First-principles data

compound & symmetry & case & theory & remark & result \\
\hline
OH* on Rh(211) with C5H5 preadsorbed at 1.7 nm⁻² & - & 1.78 nm² cell & rev-vdW-DF2 & this method missed its lab check on clean surfaces; the search may have missed a lower arrangement of the layer; the clean surface's cell may differ in width & change in adsorption energy from the clean surface (positive if weaker) 0.04 eV \\
aqueous conversion of [Cd(C3H4N2)2(H2O)4]²⁺ (octahedral, singlet, ligand bound by 2 ring N, protonated at ring N ×2) to [Cd(C3H4N2)2(H2O)3]²⁺ (trigonal bipyramidal, singlet, ligand bound by 2 ring N, protonated at ring N ×2) & - & balanced by liquid water; ligand, in any protonation state: pyrazole & ωB97M-V/SMD//B3LYP-D4 with no outer waters & not checked against measurements & standard Gibbs energy change at 25 °C 7.5 kJ/mol \\
oxygen vacancy in amorphous gallium–zinc oxide (Ga:Zn atomic ratio 1:5) & - & 150-atom sample no. 6, Fermi level at the conduction band minimum, against ½O2 & HSE & a learned potential made the glass; not checked against measurements & formation energy at the most stable site (charge +2) 2.26 eV \\
cubic BAs & F-43m & C on As's site next to Si on B's site, in its lowest form at each charge & DD-r²SCAN & not checked against measurements & relaxation volume (charge 0) -4.7 Å³; slope of the formation energy with tensile biaxial strain in the (001) plane (charge 0) 66 meV/%; slope of the formation energy with tensile strain under uniaxial stress along [110] (charge 0, minimum over orientations) 27 meV/%; slope of the formation energy with tensile strain under uniaxial stress along [110] (charge 0, maximum over orientations) 37 meV/% \\
reaction Al(Me-amd)Cl2* → Al(Me-amd)Cl* + Cl* on Al-terminated NiAl(100) & - & Me-amd: N,N'-dimethylacetamidinate & rev-vdW-DF2 & this method puts whole depositions too far uphill & reaction energy (each species adsorbed separately) -0.08 eV \\
reaction Ru(dmbd)(CO)3* + O* → Ru(CH3C(CH)C(CH2)CH3)(CO)3* + OH* on Ru(10-15) & - & dmbd: 2,3-dimethylbutadiene & RPBE//rev-vdW-DF2 & this method puts whole depositions too far uphill & reaction energy (each species adsorbed separately) -0.55 eV \\
aqueous reduction reaction [Fe(C$_3$H$_4$N$_2$)(H$_2$O)$_5$]³⁺ + e⁻ ⟶ [Fe(C$_3$H$_4$N$_2$)(H$_2$O)$_5$]²⁺ & - & ligand, in any protonation state: pyrazole & ωB97M-V/SMD//B3LYP-D4 with 12 explicit outer waters & the method's mean absolute error on like measurements is 0.19 V & standard reduction potential vs SHE 1.08 V \\
TiN(111), with a full layer of NH in the places of the next N & - & band of the antisymmetric Ti-N stretch of NH bonded to three Ti (mixed with the Ti-N stretch of NH bonded to three Ti; 19 modes per cell), 0.9 nm² cell & r²SCAN+rVV10 & an idealized termination & mean length of the stretching bonds 2.030 Å; Cartesian force constant between the bond's two atoms (along the bond) 4.2 eV/Å² \\